Ru in P63/mmc, open step along [1-100] on the (0001) surface, unreconstructed, one layer high / r²SCAN+rVV10 on rescaled PBEsol geometries (remark: this method missed its lab check; not converged with the slab's thickness or the k-mesh; run without spin, though a magnetic state lies lower) / ratio of step energies (this one's per length to that of the close-packed steps (A and B in turn)): 1.13